Calculated properties

Crystal & System & Theory & Remark & Thermodynamic threshold (T = 0 K) [eV] \\
\hline
gas-phase electron–BF$_{2}$(OH$_{2}$) collision process yielding the BF(OH$_{2}$)⁺ fragment ion, a neutral F atom and 2 free electrons & - & PBE0-D3(BJ)//ωB97X-D3(BJ) & not checked against measurements & 12.93 \\
dissociative electron ionisation of an isolated PdH$_{2}$ molecule giving neutral PdH, H⁺ and 2 outgoing electrons & - & PBE0-D3(BJ)//ωB97X-D3(BJ) & not checked against measurements; a species has a lower, rearranged form & 14.76 \\
gas-phase DEA channel Ge(NCO)$_{4}$ + e⁻ → Ge(NCO)$_{3}$⁻ + NCO & - & PBE0-D3(BJ)//ωB97X-D3(BJ) & not checked against measurements & 0.17 \\
gas-phase dissociative electron attachment e⁻ + (CH2SiCl2)2 → C2H4Cl3Si2 (SMILES Cl[Si]1C[Si](Cl)(Cl)C1) + Cl⁻ & parent molecule: 1,1,3,3-tetrachloro-1,3-disilacyclobutane & PBE0-D3(BJ)//ωB97X-D3(BJ) & not checked against measurements & 1.14 \\
the gas-phase dissociative electron attachment e⁻ + Mo(iPrCp)2H2 → Mo(iPrCp)2H⁻ + H & - & r2SCAN-D4//ωB97X-D3(BJ) & not checked against measurements & 2.04 \\
the gas-phase dissociative ionization e⁻ + PMe2(NHtBu) → PMe(NHtBu)⁺ + CH3 + 2 e⁻ & - & ωB97M-V//ωB97X-D3(BJ) & not checked against measurements & 9.07 \\
the gas-phase dissociative electron attachment e⁻ + SbMe2(iPr) → SbMe(iPr)⁻ + CH3 & - & CCSD(T)//ωB97X-D3(BJ) & not checked against measurements & 1.50 \\
formation of the SiS⁺/S⁻ ion pair in electron collisions with free SiS$_{2}$ molecules & - & r2SCAN-D4//ωB97X-D3(BJ) & not checked against measurements & 11.95 \\
dissociative attachment of a free electron to IrH(CO)$_{4}$ (gas phase, products Ir(CO)$_{4}$⁻ and H) & - & PBE0-D3(BJ)//ωB97X-D3(BJ) & not checked against measurements & 0.10 \\
the gas-phase ion-pair formation e⁻ + TeBr3 → TeBr2⁺ + Br⁻ + e⁻ & - & PBE0-D3(BJ)//ωB97X-D3(BJ) & not checked against measurements & 6.49 \\
gas-phase dissociative ionization e⁻ + TiCp(NH2)3 → Ti(NH2)3 + Cp⁺ + 2 e⁻ & - & B2GP-PLYP-D3(BJ)//ωB97X-D3(BJ) & not checked against measurements & 11.76 \\
gas-phase dissociative ionization e⁻ + PhCOOH → C7H5O2 (SMILES [O]C(=O)c1ccccc1) + H⁺ + 2 e⁻ & parent molecule: benzoic acid & PBE0-D3(BJ)//ωB97X-D3(BJ) & - & 18.07 \\
gas-phase dissociative ionization e⁻ + borazine → H5B3N3⁺ (SMILES [B]1NBNBN1) + H + 2 e⁻ & - & PBE0-D3(BJ)//ωB97X-D3(BJ) & not checked against measurements & 11.20 \\
the gas-phase dissociative electron attachment e⁻ + La(tBu)Cl2 → LaCl2 + tBu⁻ & - & B2GP-PLYP-D3(BJ)//ωB97X-D3(BJ) & not checked against measurements & 2.66 \\
dipolar dissociation (DD) channel e⁻ + SiH(SH) → [SH]⁻ + [SiH]⁺ + e⁻ (gas phase) & - & B2GP-PLYP-D3(BJ)//ωB97X-D3(BJ) & not checked against measurements & 9.44 \\
the gas-phase dissociative ionization e⁻ + ZnMe(NHMe) → Zn(NHMe) + CH3⁺ + 2 e⁻ & - & ωB97M-V//ωB97X-D3(BJ) & not checked against measurements & 13.02 \\
gas-phase DEA reaction IrS$_{2}$ + e⁻ → IrS + S⁻ & - & B2GP-PLYP-D3(BJ)//ωB97X-D3(BJ) & not checked against measurements & 2.15 \\
gas-phase dissociative ionization e⁻ + C5Me5H → C9H13 (SMILES CC1=C(C)C(C)=C(C)[CH]1) + CH3⁺ + 2 e⁻ & parent molecule: pentamethylcyclopentadiene & ωB97M-V//ωB97X-D3(BJ) & - & 12.61 \\
gas-phase electron–CH$_{2}$FCHF collision process yielding the C$_{2}$H$_{3}$F⁺ fragment ion, a neutral F atom and 2 free electrons & parent molecule: 1,2-difluoroethyl radical & PBE0-D3(BJ)//ωB97X-D3(BJ) & not checked against measurements & 12.14 \\
gas-phase dissociative ionization e⁻ + hmds → (CH3)3SiN + SiMe3⁺ + 2 e⁻ & parent molecule: bis(trimethylsilyl)aminyl radical & r2SCAN-D4//ωB97X-D3(BJ) & not checked against measurements & 10.57 \\
the gas-phase ion-pair formation e⁻ + CuH2 → CuH⁺ + H⁻ + e⁻ & - & B2GP-PLYP-D3(BJ)//ωB97X-D3(BJ) & not checked against measurements & 10.08 \\
gas-phase electron–InH$_{3}$(NH$_{3}$) collision process yielding the InH$_{2}$(NH$_{3}$)⁺ fragment ion, a neutral H atom and 2 free electrons & - & r2SCAN-D4//ωB97X-D3(BJ) & not checked against measurements & 8.76 \\
gas-phase ion-pair formation e⁻ + AuMe3 → AuMe2⁻ + CH3⁺ + e⁻ & - & PBE0-D3(BJ)//ωB97X-D3(BJ) & not checked against measurements & 9.12 \\
gas-phase dissociative electron attachment e⁻ + SnMe2(NH2) → SnMe2⁻ + NH2 & - & B2GP-PLYP-D3(BJ)//ωB97X-D3(BJ) & not checked against measurements & 1.35 \\
formation of the Sn(OH)⁺/F⁻ ion pair in electron collisions with free SnF(OH) molecules & - & PBE0-D3(BJ)//ωB97X-D3(BJ) & not checked against measurements & 8.71 \\
dissociative attachment of a free electron to TiCl(NH$_{2}$) (gas phase, products Ti(NH$_{2}$)⁻ and Cl) & - & ωB97M-V//ωB97X-D3(BJ) & not checked against measurements & 4.36 \\
gas-phase electron–CF$_{2}$Br$_{2}$ collision process yielding the CFBr$_{2}$⁺ fragment ion, a neutral F atom and 2 free electrons & - & CCSD(T)//ωB97X-D3(BJ) & - & 12.84 \\
gas-phase DEA reaction PbS$_{2}$ + e⁻ → PbS + S⁻ & - & B2GP-PLYP-D3(BJ)//ωB97X-D3(BJ) & not checked against measurements & -0.29 \\
the gas-phase dissociative electron attachment e⁻ + HfCl2(OMe)2 → HfCl(OMe)2⁻ + Cl & - & B2GP-PLYP-D3(BJ)//ωB97X-D3(BJ) & not checked against measurements & 4.72 \\
dipolar dissociation (DD) channel e⁻ + Zn(NCO)$_{2}$ → [NCO]⁻ + [Zn(NCO)]⁺ + e⁻ (gas phase) & - & ωB97M-V//ωB97X-D3(BJ) & not checked against measurements & 9.78 \\
formation of the SnBr⁺/O⁻ ion pair in electron collisions with free SnOBr molecules & - & r2SCAN-D4//ωB97X-D3(BJ) & not checked against measurements & 9.24 \\
gas-phase dissociative electron attachment e⁻ + ZrCpCl2 → ZrCl2 + Cp⁻ & - & B2GP-PLYP-D3(BJ)//ωB97X-D3(BJ) & not checked against measurements & 3.10 \\